{"compound": "zincblende gallium arsenide", "system": "vacancy–B defect pair (V(As)–B(Ga)), charge +3, C3v symmetry, local vibrational mode: the highest of 2, 2-fold degenerate", "method": "HSE06 at r2SCAN's lattice", "ω_harm (64-site cell, 1 k-point) [cm⁻¹]": 631}
{"compound": "OH-terminated α-cristobalite SiO2(101) with 4.9 single Si-OH groups per nm²", "system": "band of the O-H stretch of hydrogen-bonded OH bonded to Hf and Si (one mode per cell) at the reacting site before the step O-HfCl3* + iPrOH → O-HfCl2(OiPr)* + HCl (earlier: HfCl4 binds at O-H and loses Cl as HCl), 1.6 nm² surface cell", "method": "rev-vdW-DF2", "remark": "such values missed their lab check in r2SCAN+rVV10", "harmonic wavenumber [cm⁻¹]": 3392}
{"compound": "amorphous Al2O3 surface model (OH coverage = 7.2 nm⁻²)", "system": "band of the bend of OH bonded to two Al (the 2nd highest in wavenumber of 4 such; one mode per cell) at the reacting site after the step O-H* + HfCl4 → O-HfCl3* + HCl, 1.1 nm² surface cell", "method": "rev-vdW-DF2", "remark": "such values missed their lab check in r2SCAN+rVV10; one small patch, and a learned potential made the glass; other bonds also changed, which the equation doesn't show; the product may have lower forms", "harmonic wavenumber [cm⁻¹]": 1091}
{"compound": "hydroxylated monoclinic HfO2(-111), with 2.3 terminal OH and 2.3 bridging OH per nm²", "system": "band of the bend of OH bonded to Hf and Mo (the higher in wavenumber of 2 such; one mode per cell) at the reacting site after the step O-MoF5* + H2O → O-MoF4(OH)* + HF (earlier: MoF6 binds at O-H and loses F as HF), 1.3 nm² cell", "method": "rev-vdW-DF2", "remark": "such values missed their lab check in r2SCAN+rVV10; other bonds also changed, which the equation doesn't show; the product may have lower forms", "harmonic wavenumber [cm⁻¹]": 930}
{"compound": "amorphous InGaZnO4 with 6.9 OH per nm²", "system": "band of the rock of CH3 bonded to C (mixed with the twist of CH2 bonded to C and Zn; the higher in wavenumber of 2 such; one mode per cell) at the reacting site after the step O-H* + ZnEt2 → O-ZnEt* + C2H6, 1.2 nm² cell", "method": "r2SCAN+rVV10", "remark": "such values missed their lab check in r2SCAN+rVV10; one small patch, and a learned potential made the glass; noisy force constants; the product may have lower forms", "harmonic wavenumber [cm⁻¹]": 1253, "ν̃_harm with H replaced by ²H [cm⁻¹]": 977}
{"compound": "otherwise H-terminated Si(110)", "system": "band of the bend of SiH bonded to three Si (2 modes per cell) beside the reacting site before the step SbH3(g) → SbH2* + H* (at two bonded surface atoms (bare Si and bare Si)), 1.3 nm² surface cell", "method": "r2SCAN+rVV10", "harmonic vibrational frequency (intensity-weighted average) [cm⁻¹]": 624, "ν̃_harm with H replaced by ²H [cm⁻¹]": 467}
{"compound": "bixbyite In2O3", "space_group": "Ia-3", "system": "interstitial F, charge 0, C1 symmetry, local vibrational mode: the 2nd highest of 2, in a phonon gap", "method": "r2SCAN", "remark": "its lab check passed, but had no case like this", "harmonic wavenumber [cm⁻¹]": 276}
{"compound": "(0001) surface of β-Si3N4 bearing 6.0 NH2 and 6.0 NH per square nanometer", "system": "band of the C-H stretch of CH bonded to two C and Ru (5 modes per cell) at the reacting site after the step N-H* + RuCp2 → N-Ru(C5H5)* + CpH, 1.5 nm² surface cell", "method": "rev-vdW-DF2", "remark": "such values missed their lab check in r2SCAN+rVV10; the product may have lower forms", "harmonic vibrational frequency (intensity-weighted average) [cm⁻¹]": 3117}
{"compound": "bare Ir(111) surface", "system": "band of the Hf-Cl stretch of Cl bonded to Hf and Ir (one mode per cell) at the reacting site after the step HfCl4 → HfCl3* + Cl*, 1.0 nm² surface cell", "method": "rev-vdW-DF2", "remark": "such values missed their lab check in r2SCAN+rVV10; the product may have lower forms", "harmonic wavenumber [cm⁻¹]": 311}
{"compound": "bare Ru(0001) surface", "system": "band of the skeletal bend at C bonded to O and W (mixed with the skeletal bend at W bonded to four C and four Ru; the higher in wavenumber of 2 such; 2 modes per cell) at the reacting site after the step W(CO)5* → W(CO)4* + CO* (earlier: W(CO)6 dissociates at its bond to CO), 1.0 nm² surface cell", "method": "r2SCAN+rVV10", "remark": "such values missed their lab check in r2SCAN+rVV10; the product may have lower forms", "harmonic vibrational frequency (intensity-weighted average) [cm⁻¹]": 503}
{"compound": "tetragonal germanium dioxide", "system": "H–N defect pair (H(i)–N(O)), charge 0, Cs symmetry, local vibrational mode: the 2nd highest of 3, a bend or wag of H across its bond to N", "method": "RPBE at r2SCAN's lattice", "harmonic wavenumber [cm⁻¹]": 1327}
{"compound": "B3 aluminum arsenide", "system": "H–Be defect pair (H(i)–Be(Al)), charge 0, C3v symmetry, local vibrational mode: the highest of 5, mainly a stretch of As-H", "method": "PBEsol at r2SCAN's lattice", "ω_harm (64-site cell, 1 k-point) [cm⁻¹]": 1952}
{"compound": "hexagonal lanthanum oxide", "system": "H–Hf defect pair (H(i)–Hf(La)), charge +2, C1 symmetry, further mode above the host's phonon bands: the 2nd highest of 2, largest on an O with 1 H, 1 Hf, 3 La and 4 O as neighbours", "method": "r2SCAN", "harmonic wavenumber [cm⁻¹]": 564}